First-principles data

Task: estimate the DFT (LDA) result for RuAgCo (Pmm2).
Answer: calculated bandgap energy 0.00 eV

Q: What does PET-OMAD-S (machine-learned potential) give for LuPd<sub>3</sub>Au (P1) (ordered, space group P1, 44% unlike pairs)?
A: The VRH shear modulus G is 46.36 GPa, the Hill-averaged Young's modulus is 125.5 GPa, the highest Γ-point phonon frequency of the simulation cell is 165.0 cm-1, the ΔE relative to the Cm configuration is 6.020 meV atom⁻¹, the Poisson's ratio from the Hill-averaged bulk and shear moduli is 0.354 and the longitudinal sound speed in the polycrystalline material is 3.858 km s⁻¹.

Task: estimate the MS0 result for CrGa (Pm-3m) (uniaxial strain ∥ [111]: -0.8%).
Answer: mean density of states in a window of roughly ±0.4 eV centred on E<sub>F</sub> 0.441 states/eV per atom and largest atomic spin magnetic moment 3.433 μ_B

Q: What does optB88-vdW give for TaNb<sub>2</sub>Ni<sub>2</sub>Al<sub>7</sub> (Cm) ((100) in-plane biaxial strain of -1%)?
A: The mean density of states in a window of roughly ±0.4 eV centred on E<sub>F</sub> is 0.597 states/eV per atom.

Task: estimate the r²SCAN+D4 result for C<sub>38</sub>H<sub>22</sub> (P2<sub>1</sub>/c).
Answer: calculated bandgap energy 1.38 eV

Task: estimate the DFT-HSE06 result for wurtzite ZnPo.
Answer: calculated bandgap energy 0.43 eV

Task: estimate the DFT (LDA) result for Ta<sub>4</sub>IrAg<sub>3</sub>Al<sub>4</sub> (Amm2) (external pressure of 10 GPa).
Answer: mean density of states in a window of roughly ±0.4 eV centred on E<sub>F</sub> 0.564 states/eV per atom

Q: What does DFT-r2SCAN give for FeHfF<sub>6</sub> (R-3) (remark: doubtful: it includes the strain energy of another functional's geometry)?
A: The ΔH<sub>f</sub> is -3.34 eV/atom.

Q: What does MACE-MPA-0 (machine-learned potential) give for La<sub>6</sub>SbBi<sub>5</sub> (C2/m)?
A: The VRH shear modulus G is 30.60 GPa, the Hill-averaged Young's modulus is 75.69 GPa, the Poisson's ratio from the Hill-averaged bulk and shear moduli is 0.237, the longitudinal sound speed in the polycrystalline material is 3.438 km s⁻¹, the aggregate shear-wave velocity V<sub>S</sub> is 2.019 km s⁻¹ and the Debye characteristic temperature from elastic data is 200.2 K.

Task: estimate the r²SCANh result for PbS3 (P21/m).
Answer: calculated bandgap energy 0.70 eV

Q: What does DFT-HSE06 give for SrAu4Sb4 (I4/m)?
A: The mean density of states in a window of roughly ±0.2 eV centred on E<sub>F</sub> is 0.209 states/eV per atom.

Task: estimate the MACE-MPA-0 (machine-learned potential) result for Sc<sub>4</sub>Pt<sub>2</sub>PdNi (R-3m) (external pressure of 4 GPa).
Answer: average volume per atom 16.9 Å³/atom

Q: What does HISS give for Ca<sub>2</sub>NiN<sub>2</sub> (C2/m) (remark: doubtful)?
A: The calculated smallest valence-to-conduction band gap at the same k-point is 0.884 eV.

Task: estimate the r²SCAN+D3(BJ) result for C<sub>7</sub>H<sub>3</sub>F<sub>2</sub>Bi (P2<sub>1</sub>/m).
Answer: average volume per atom 13.3 Å³/atom

Task: estimate the DFT-r2SCAN result for CrTiH<sub>5</sub> (Immm).
Answer: density ρ 2.712 g cm⁻³, average distance from each atom to its closest neighbor 1.715 Å, unit-cell edge length a 3.365 Å, b lattice parameter 5.429 Å, lattice constant c 7.031 Å and average distance from the H site to the atoms in its nearest-neighbour shell 1.744 Å

Q: What does PBEsol+DMFT give for Mn<sub>3</sub>Fe<sub>2</sub>Ni<sub>2</sub> (Imm2)?
A: The maximum dynamically screened moment of a d shell in the paramagnetic state is 1.274 μ_B, the max. instantaneous d moment is 2.414 μ_B and the effective mass enhancement is 2.446.

Task: estimate the rev-vdW-DF2 result for WSBr4 (P-1) (at 0.5 GPa) (remark: doubtful).
Answer: hole effective mass (harmonic mean over directions) 1.406 m0

Q: What does PET-OMat-S (machine-learned potential) give for Rb<sub>2</sub>PbTe<sub>2</sub> (Ibam)?
A: The lowest zone-centre optic mode frequency (negative when imaginary) is 23.79 cm-1.

Task: estimate the DFT-r2SCAN result for Cu<sub>5</sub>Ag<sub>5</sub>Sn<sub>2</sub> (Pmmm).
Answer: mean density of states in a window of roughly ±0.4 eV centred on E<sub>F</sub> 0.267 states/eV per atom

Task: estimate the HSE06@PBE result for In<sub>2</sub>AlP<sub>3</sub> (Imm2).
Answer: calculated bandgap energy 2.08 eV

Q: What does DFT-r2SCAN give for Cu<sub>2</sub>CdSiO<sub>2</sub>Te<sub>2</sub> (C2)?
A: The average volume per atom is 19.4 Å³/atom.

Task: estimate the TASK result for CH<sub>7</sub>Ga<sub>3</sub>O (P-1) ((010) in-plane biaxial strain of -3.6%).
Answer: hole effective mass (harmonic mean over directions) 1.115 m0

Q: What does DFT-PBEsol give for MnSb (Cmcm)?
A: The mean density of states in a window of roughly ±0.4 eV centred on E<sub>F</sub> is 0.880 states/eV per atom, the near-E<sub>F</sub> spin polarization is -35.94 % and the largest atomic spin magnetic moment is 2.888 μ_B.
Measurements on MnSb (NiAs type, P63/mmc) find an ordered moment of 3.3 μB (powder, for Mn, 293 K, magnetic form factor extrapolated to zero scattering vector, neutron diffraction).

Q: What does mBJ give for KTlO (C2/m) (uniaxial strain ∥ [010]: -3.6%)?
A: The electron effective mass is 0.49 m0.

Q: What does r²SCAN+rVV10 give for AlP<sub>2</sub>N<sub>3</sub> (P-3m1)?
A: The average volume per atom is 12.1 Å³/atom.

Task: estimate the mBEEF result for Fr<sub>3</sub>RbBrCl<sub>3</sub> (Amm2).
Answer: calculated bandgap energy 4.91 eV

Task: estimate the DFT-PBEsol result for MnFe (Cmmm) ((010) in-plane biaxial strain of +1.2%) (remark: doubtful).
Answer: longest Mn bond length in the first coordination shell 2.484 Å and perpendicular strain ε<sub>⊥</sub> along the (010) normal -1.242 %

Q: What does DFT-PBEsol give for Co<sub>4</sub>PdPt (Cm) (FM)?
A: The average volume per atom is 12.1 Å³/atom.

Q: What does MACE-MPA-0 (machine-learned potential) give for Pd<sub>4</sub>Cu<sub>3</sub>Ge (I4/mmm) ((001) in-plane biaxial strain of +2.4%)?
A: The elastic strain energy is 2.962 meV atom⁻¹ and the average in-plane stress (tensile positive) is 1.831 GPa.

Task: estimate the r²SCAN+D4 result for GaB<sub>3</sub>N<sub>4</sub> (Imm2) (external pressure of 8 GPa).
Answer: hole effective mass (harmonic mean over directions) 0.761 m0

Q: What does HSE06+D3(BJ) give for NbSe2 (P63/mmc) (remark: doubtful: it includes the strain energy of another functional's geometry)?
A: The ΔH<sub>f</sub> is -0.94 eV/atom.

Task: estimate the PBEsol+SOC result for CoNi3Se4 (P-43m).
Answer: mean density of states in a window of roughly ±0.2 eV centred on E<sub>F</sub> 0.768 states/eV per atom, largest atomic spin magnetic moment 1.010 μ_B and maximum absolute m<sub>orb</sub> over all atomic sites 0.037 μ_B